Calculated properties

H3O⁺-mediated Si–N hydrolysis in the SiN_x cluster model Si(OH)3-NHSiH3 in aqueous acid, associative pathway, 3 additional explicit waters, etchant concentration 1 mol/L | DLPNO-CCSD(T)/CBS//B3LYP-D4 plus ωB97M-V/SMD solvation (remark: this method missed its lab check; ωB97M-V's Si-N barriers are far below those from measured etch rates) | Gibbs energy barrier at 25 °C (largest rise from the reactants or any minimum reached first): 48.2 kJ/mol | log10 of the Eyring rate per bond in s⁻¹ (25 °C, 1 mol/L of etchant): 4.3
Ta-O bond breaking by H2O in the water-solvated TaO(OH)2-OTaO(OH)2 cluster model of Ta2O5, hydrolysis in pure water, 3 additional explicit water molecules | LC-ωPBE-D3(BJ)/SMD//B3LYP-D4 (remark: this method missed its lab check; the metal has fewer neighbors than in many solids, so may react far more easily than its film; the metal may hold too few waters; ωB97M-V's barriers on metals are below measured ones; forms with a further bridge, which can be much lower, were left out) | Gibbs energy barrier at 25 °C (largest rise from the reactants or any minimum reached first): 62.9 kJ/mol | log10 of the Eyring rate per bond in s⁻¹ (25 °C, in pure water): 1.8
aqueous cleavage of the Si-O bond of Si(OH)3-OCH3 (a cluster model of deposited SiO2) by HF with H3O⁺, associative route in 1 M pre-associated etchant with 3 extra explicit solvent waters | ωB97M-V/SMD//B3LYP-D4 (remark: this method missed its lab check) | Gibbs energy barrier at 25 °C (largest rise from the reactants or any minimum reached first): 55.9 kJ/mol | log10 of the Eyring rate per bond in s⁻¹ (25 °C, 1 mol/L of preassociated etchant): 3.0
silicon–chlorine bond cleavage in SiCl3-Cl by HF under aqueous conditions, associative pathway, 3 additional explicit waters, etchant concentration 1 mol/L | LC-ωPBE-D3(BJ)/SMD//B3LYP-D4 (remark: this method missed its lab check) | Gibbs energy barrier at 25 °C (largest rise from the reactants or any minimum reached first): 61.8 kJ/mol | log10 of the Eyring rate per bond in s⁻¹ (25 °C, 1 mol/L of etchant): 2.0
HF-promoted aqueous-phase hydrolysis of the Si-O linkage in the SiF3-OSiH3 cluster representing SiO2, associative pathway, 3 additional explicit waters, etchant concentration 1 mol/L | LC-ωPBE-D3(BJ)/SMD//B3LYP-D4 (remark: this method missed its lab check) | Gibbs energy barrier at 25 °C (largest rise from the reactants or any minimum reached first, even off the path): 52.3 kJ/mol | log10 of the Eyring rate per bond in s⁻¹ (25 °C, 1 mol/L of etchant): 3.6
reaction of Si(OH)3-NH2 (SiN cluster model) with liquid water to break the Si-N bond, associative route in pure H₂O, 4 explicit waters in addition to the reactants | ωB97M-V/SMD//B3LYP-D4 (remark: this method missed its lab check; ωB97M-V's Si-N barriers are far below those from measured etch rates) | Gibbs energy barrier at 25 °C (largest rise from the reactants or any minimum reached first): 55.7 kJ/mol | log10 of the Eyring rate per bond in s⁻¹ (25 °C, in pure water): 3.0
aqueous cleavage of the Si-N bond of Si(NHSiH3)2F-NHSiH3 (a cluster model of silicon nitride) by water (helped by NH4⁺), 3 additional explicit waters, etchant concentration 1 mol/L, associative mechanism, alternative to the lowest-energy path located | LC-ωPBE-D3(BJ)/SMD//B3LYP-D4 (remark: this method missed its lab check; ωB97M-V's Si-N barriers are far below those from measured etch rates) | Gibbs energy barrier at 25 °C (largest rise from the reactants or any minimum reached first): 69.2 kJ/mol
the aqueous oxidation of the Si-H bond of SiH2(SiH3)-H (a cluster model of silicon) by HO2⁻, 3 further explicit waters, etchant at 1 mol/L, multistep oxidation | LC-ωPBE-D3(BJ)/SMD//B3LYP-D4 (remark: this method missed its lab check) | Gibbs energy barrier at 25 °C (largest rise from the reactants or any minimum reached first): 106.0 kJ/mol | log10 of the Eyring rate per bond in s⁻¹ (25 °C, 1 mol/L of etchant): -5.8
the aqueous cleavage of the Si-C bond of Si(OH)3-CH2Cl (a cluster model of a low-k film, as made or after a plasma) by acid hydrolysis with H3O⁺, 3 further explicit waters, etchant at 1 mol/L, direct path with no adduct | PBE0-D3(BJ)/SMD//B3LYP-D4 (remark: this method missed its lab check; probably too high, as the hydronium must stay beside the bond) | Gibbs energy barrier at 25 °C (largest rise from the reactants or any minimum reached first): 194.3 kJ/mol | log10 of the Eyring rate per bond in s⁻¹ (25 °C, 1 mol/L of etchant): -21.2
the aqueous cleavage of the Si-O bond of Si(OSiH3)2F-OSiH3 (a cluster model of SiO2) by HF with H3O⁺, 3 further explicit waters, etchant at 1 mol/L, its parts already together, associative path | ωB97M-V/C-PCM//B3LYP-D4 (remark: this method missed its lab check) | Gibbs energy barrier at 25 °C (largest rise from the reactants or any minimum reached first): 82.1 kJ/mol | log10 of the Eyring rate per bond in s⁻¹ (25 °C, 1 mol/L of preassociated etchant): -1.6
aqueous cleavage of the Si-O bond of Si(CH3)2(CH2OC(O)(C(CH3)(=CH2)))-OCH2CH3 by OH⁻, associative pathway, 3 additional explicit waters, etchant concentration 1 mol/L | PBE0-D3(BJ)/SMD//B3LYP-D4 (remark: this method missed its lab check) | Gibbs energy barrier at 25 °C (largest rise from the reactants or any minimum reached first): 65.1 kJ/mol | log10 of the Eyring rate per bond in s⁻¹ (25 °C, 1 mol/L of etchant): 1.4
the aqueous oxidation of the Si-H bond of Si(SiH3)(CH3)(OH)-H (a cluster model of silicon with carbon) by HO2⁻, 3 further explicit waters, etchant at 1 mol/L, multistep oxidation | r2SCAN-D4/SMD//B3LYP-D4 (remark: this method missed its lab check) | Gibbs energy barrier at 25 °C (largest rise from the reactants or any minimum reached first): 37.8 kJ/mol | log10 of the Eyring rate per bond in s⁻¹ (25 °C, 1 mol/L of etchant): 6.2
Zr-N cleavage by aqueous OH⁻ etchant on surface-oxidized Zr nitride (surface cluster model ZrF3-NHZr(OH)3), 3 extra explicit H2O, [etchant] = 1 M, hydrolysis pathway | ωB97M-V/C-PCM//B3LYP-D4 (remark: this method missed its lab check; the metal has fewer neighbors than in many solids, so may react far more easily than its film; the metal may hold too few waters; ωB97M-V's barriers on metals are below measured ones; forms with a further bridge, which can be much lower, were left out) | Gibbs energy barrier at 25 °C (largest rise from the reactants or any minimum reached first): 45.1 kJ/mol | log10 of the Eyring rate per bond in s⁻¹ (25 °C, 1 mol/L of etchant): 4.9
cleavage of the Si–F bond by water, assisted by NH3, in the Si(SiH3)3–F cluster model of halogen-etched silicon in aqueous solution, associative pathway, 3 additional explicit waters, etchant concentration 1 mol/L | PBE0-D3(BJ)/SMD//B3LYP-D4 (remark: this method missed its lab check) | Gibbs energy barrier at 25 °C (largest rise from the reactants or any minimum reached first): 35.3 kJ/mol | log10 of the Eyring rate per bond in s⁻¹ (25 °C, 1 mol/L of etchant): 6.6
aqueous cleavage of the Ge-N bond of Ge(OH)3-NHGeH3 (a cluster model of germanium oxynitride) by HCl, associative route in 1 M pre-associated etchant with 3 extra explicit solvent waters | LC-ωPBE-D3(BJ)/SMD//B3LYP-D4 (remark: this method missed its lab check) | Gibbs energy barrier at 25 °C (largest rise from the reactants or any minimum reached first): 39.2 kJ/mol | log10 of the Eyring rate per bond in s⁻¹ (25 °C, 1 mol/L of preassociated etchant): 5.9
cleavage of the Ge–O bond by HCl in water for the GeCl3-OGeH3 cluster model of GeO2, reactants plus 3 explicit H2O, preformed etchant complex conc. 1 M, associative mechanism, alt. to lowest path found | r2SCAN-D4/SMD//B3LYP-D4 (remark: this method missed its lab check) | Gibbs energy barrier at 25 °C (largest rise from the reactants or any minimum reached first): 55.2 kJ/mol
the aqueous cleavage of the Ge-Ge bond of GeH2(OH)-GeH3 (a cluster model of germanium) by HF, 3 further explicit waters, etchant at 1 mol/L, associative path | PBE0-D3(BJ)/SMD//B3LYP-D4 (remark: this method missed its lab check; ωB97M-V's barriers for Ge and SiGe are far above those from measured etch rates) | Gibbs energy barrier at 25 °C (largest rise from the reactants or any minimum reached first): 139.5 kJ/mol | log10 of the Eyring rate per bond in s⁻¹ (25 °C, 1 mol/L of etchant): -11.7
breaking of a residual Si–Cl bond in SiO2 (modeled as a Si(OSiH3)3-Cl cluster) by HF2⁻ in water, associative pathway, 3 additional explicit waters, etchant concentration 1 mol/L | PBE0-D3(BJ)/SMD//B3LYP-D4 (remark: this method missed its lab check) | Gibbs energy barrier at 25 °C (largest rise from the reactants or any minimum reached first): 51.0 kJ/mol | log10 of the Eyring rate per bond in s⁻¹ (25 °C, 1 mol/L of etchant): 3.9
Ge-S bond breaking by H2O in the water-solvated GeH2(OH)-SGeH3 cluster model of GeS2, pure water, 3 explicit water molecules added, direct adduct-free alternative to the lowest pathway identified | ωB97M-V/C-PCM//B3LYP-D4 (remark: this method missed its lab check) | Gibbs energy barrier at 25 °C (largest rise from the reactants or any minimum reached first): 107.4 kJ/mol
the aqueous cleavage of the Ge-O bond of GeH(GeH3)2-OH (a cluster model of germanium) by H2O2 (keeping its O-O bond), 3 further explicit waters, etchant at 1 mol/L, associative path | ωB97M-V/SMD//B3LYP-D4 (remark: this method missed its lab check) | Gibbs energy barrier at 25 °C (largest rise from the reactants or any minimum reached first): 99.6 kJ/mol | log10 of the Eyring rate per bond in s⁻¹ (25 °C, 1 mol/L of etchant): -4.6 | log10 of the second-order Eyring rate constant per bond in L mol⁻¹ s⁻¹ (25 °C, dilute limit): -4.6
Si-O scission by HF(aq) in Si(OH)3-OZr(OH)3 (Zr silicate cluster), associative pathway, 3 additional explicit waters, etchant concentration 1 mol/L | LC-ωPBE-D3(BJ)/SMD//B3LYP-D4 (remark: this method missed its lab check; the metal has fewer neighbors than in many solids, so may react far more easily than its film; the metal may hold too few waters; forms with a further bridge, which can be much lower, were left out) | Gibbs energy barrier at 25 °C (largest rise from the reactants or any minimum reached first): 67.3 kJ/mol | log10 of the Eyring rate per bond in s⁻¹ (25 °C, 1 mol/L of etchant): 1.0
Si-C bond breaking by OH⁻ in the water-solvated SiF3-CH3 cluster model of a low-permittivity organosilicate, associative pathway, 2 additional explicit waters, etchant concentration 1 mol/L | LC-ωPBE-D3(BJ)/SMD//B3LYP-D4 (remark: this method missed its lab check) | Gibbs energy barrier at 25 °C (largest rise from the reactants or any minimum reached first): 140.1 kJ/mol | log10 of the Eyring rate per bond in s⁻¹ (25 °C, 1 mol/L of etchant): -11.8
aqueous cleavage of the Hf-N bond of Hf(NH2)3-NHHf(NH2)3 (a cluster model of a nitrogen-rich nitride of Hf) by F⁻, 3 added explicit waters, c(etchant) = 1 mol/L, via initial addition of the new group to the metal | ωB97M-V/C-PCM//B3LYP-D4 (remark: this method missed its lab check; the metal has fewer neighbors than in many solids, so may react far more easily than its film; the metal may hold too few waters; ωB97M-V's barriers on metals are below measured ones; forms with a further bridge, which can be much lower, were left out) | Gibbs energy barrier at 25 °C (largest rise from the reactants or any minimum reached first): 30.0 kJ/mol | log10 of the Eyring rate per bond in s⁻¹ (25 °C, 1 mol/L of etchant): 7.5
the aqueous cleavage of the Ge-H bond of Ge(OH)3-H by F⁻, 3 further explicit waters, etchant at 1 mol/L, associative path | PBE0-D3(BJ)/SMD//B3LYP-D4 (remark: this method missed its lab check; ωB97M-V's barriers for Ge and SiGe are far above those from measured etch rates) | Gibbs energy barrier at 25 °C (largest rise from the reactants or any minimum reached first): 136.0 kJ/mol | log10 of the Eyring rate per bond in s⁻¹ (25 °C, 1 mol/L of etchant): -11.0